{"compound": "transition state of the gas-phase protolysis Ti(N(CH3)2)4 + H2O2 → Ti(N(CH3)2)3(OOH) + HN(CH3)2", "system": "singlet-state reaction", "method": "ωB97X-D3(BJ)", "Ti···N separation in the bond undergoing cleavage [Å]": 2.08, "MBO of the breaking Ti–N bond": 0.67, "H···O separation in the bond undergoing cleavage [Å]": 1.25, "MBO of the breaking H–O bond": 0.52, "d(Ti–O) of the forming bond [Å]": 2.29, "forming-bond Ti-O Mayer BO": 0.51}